First-principles data

## gallium mononitride (GaN) [P6₃mc], ordered substitutional alloy with In occupying 1/6 of the Ga sites, wurtzite-type, modeled with an uncharged Ga₅InN₆ cell in space group P31m
r²SCAN results
mean a-axis lattice parameter in terms of the host cell: 3.248 Å
average lattice constant ⟨c⟩ in terms of the host cell: 5.271 Å
ΔV per In atom vs. the undoped host: 7.4 Å³

## Si [Fd-3m], ordered alloy with Ge on 1 of 16 Si sites, neutral Si15Ge cell of symmetry F-43m
PBEsol results
mean a-axis lattice parameter in terms of the host cell: 5.448 Å